Computed values

TM gives Cs2 I6 K1 V1 [Fm-3m] an enthalpy of formation of -1.34 eV per atom.
MVS predicts that C<sub>4</sub>H<sub>8</sub>CuN<sub>2</sub>O<sub>4</sub> [P2<sub>1</sub>/c] has a calculated band gap of 1.35 eV.
DFT-PBEsol predicts that C4 Nb5 Zr1 [P3m1] has a calculated band gap of 0.00 eV.
r²SCAN+D3(BJ) predicts that NaBa2O6Br [Fm-3m] has a calculated direct band gap of 1.401 eV.
DFT-r2SCAN gives Ir1 Mo1 Si1 [P-62m] an enthalpy of formation of -0.49 eV per atom.
HSE12 gives C2 Ti1 Zr2 [Immm] (+3% biaxial strain parallel to (001)) a density of states within about 0.2 eV of the Fermi energy of 0.363 states/eV per atom, an energy difference ΔE with respect to the unstrained lattice of 33.39 meV per atom and an average of the two in-plane principal stresses (tension taken as positive) of 11.88 GPa.
SevenNet-0 (machine-learned potential) predicts that Cu1 Mo1 [Pmma] has a mean atomic volume of 13.7 Å³/atom.
PET-OMAD-S (machine-learned potential) predicts that Ge1 Pt1 Ti1 [P4/nmm] (+0.75% biaxial strain parallel to (001)) has a mean atomic volume of 18.3 Å³/atom.
PBEsol+DMFT gives Mn3Pt [Pm-3n] a largest persistent d-electron local moment in the paramagnet of 3.685 Bohr magnetons and a largest instantaneous d-electron local moment of 3.817 Bohr magnetons.
DFT-PBEsol gives 211 MAX phase Ti<sub>2</sub>AlC (uniaxially strained by -2% along [0001]) a density of states within about 0.2 eV of the Fermi energy of 0.325 states/eV per atom, an energy difference ΔE with respect to the unstrained lattice of 4.593 meV per atom and a uniaxial stress (tension positive) of -5.477 GPa.
DFT-PBEsol gives Fe2Co9Pd [P3m1] (-1% uniaxial strain along [0001]) a calculated band gap of 0.00 eV.
DFT-HSE06 gives LiVRuSi [F-43m] a calculated direct band gap of 1.510 eV and a directional harmonic mean hole mass ⟨1/m<sub>h</sub>*⟩⁻¹ of 0.595 m0.
SevenNet-0 (machine-learned potential) predicts that Cd5HgS3TeSe2 [Cm] has a mean atomic volume of 29.2 Å³/atom.
DFT-r2SCAN predicts that double perovskite Sr<sub>2</sub>AlTaO<sub>6</sub> (+1.5% biaxial strain parallel to (110)) has a D<sub>calc</sub> of 6.581 g/cm³, an average nearest-neighbor distance of 2.096 Å, a minimum first-shell coordination distance d<sub>min</sub> of Al of 1.919 Å, a maximum first-shell bond length around aluminum of 1.954 Å and a relative change in the (110) interplanar spacing of -0.863 %.
DFT-HSE06 predicts that Ba2ZnSO6 [R-3m] has a calculated band gap of 3.57 eV.
DFT-HSE06 gives Fe3 Ta1 [Fm-3m] (remark: doubtful) an enthalpy of formation of 0.08 eV per atom.
PBE0-1/3 gives ordered GaAs<sub>0.125</sub>P<sub>0.375</sub>Sb<sub>0.5</sub> [C2] a calculated band gap of 2.60 eV.
DFT-PBEsol gives R-Nb<sub>2</sub>O<sub>5</sub> (ε = +2.4% along [001], all other strain components zero) a directional harmonic mean hole mass ⟨1/m<sub>h</sub>*⟩⁻¹ of 2.012 m0, an energy difference ΔE with respect to the unstrained lattice of 5.009 meV per atom and a uniaxial stress (tension positive) of 4.596 GPa.
PET-OMat-S (machine-learned potential) predicts that C2 N3 Si1 Ti4 [R3m] has an enthalpy of formation of -1.08 eV per atom.
rMGGAC gives O4 V1 W1 [I4<sub>1</sub>md] a calculated band gap of 0.00 eV.
DFT-PBEsol gives Ca1 O5 Rh1 Sr2 [Immm] a density of states within about 0.2 eV of the Fermi energy of 0.307 states/eV per atom.
r²SCAN+rVV10 predicts that Bi2 S1 Se2 [R3m] has an enthalpy of formation of -0.44 eV per atom.
PET-MAD-S 1.6 (machine-learned potential) predicts that Ag1 F6 Na2 Tl1 [R3] (-3% biaxial strain parallel to (11-20)) has an energy difference ΔE with respect to the unstrained lattice of 4.222 meV per atom and an average of the two in-plane principal stresses (tension taken as positive) of -1.566 GPa.
DFT-PBEsol gives Ag4 Sc1 Sr2 Y1 Zn4 [C2/m] (remark: without LO-TO splitting) a maximum zone-center phonon frequency (no LO-TO splitting) of 197 1/cm.
DFT-HSE06 predicts that FeVSb2O8F2 [P-1] (on the lattice of FeVP2O8F2) has a maximum spin magnetic moment on a single atom of 2.763 Bohr magnetons.
DFT-r2SCAN predicts that Cu2 Hg1 S4 Si1 [I-42m] has a median energy of optical transitions of 4.696 eV.
DFT-PBEsol gives Mn2 O5 Sr3 [Cmmm] an enthalpy of formation of -2.28 eV per atom.
PBEsol+DMFT gives Co1 Rh2 Se4 [C2/m] (under +3.6% shear between [001] and [010]) a largest persistent d-electron local moment in the paramagnet of 0.512 Bohr magnetons, a largest instantaneous d-electron local moment of 1.463 Bohr magnetons and a quasiparticle mass enhancement 1/Z of 1.437.
revPBE0 predicts that Cs1 Nb1 O4 Rb2 [Ama2] has a calculated band gap of 5.58 eV.
DFT-r2SCAN predicts that Au9 Bi2 In3 Sb1 [R3] (under 2 GPa pressure) has a (V − V<sub>0</sub>)/V<sub>0</sub> of -2.458 %.
DFT (LDA) gives Ge1 Mn1 Zr1 [P-62m] (120° spin configuration) (remark: doubtful: it relaxed to a cell whose proportions differ from the given one's by over 8%) a density of states within about 0.2 eV of the Fermi energy of 0.596 states/eV per atom, a maximum spin magnetic moment on a single atom of 0.016 Bohr magnetons and an energy relative to the ferromagnetically initialized state of -0.001 meV per Mn atom.
revTPSS gives Mo3 Nb4 W2 [P-3m1] a density of states within about 0.2 eV of the Fermi energy of 0.570 states/eV per atom.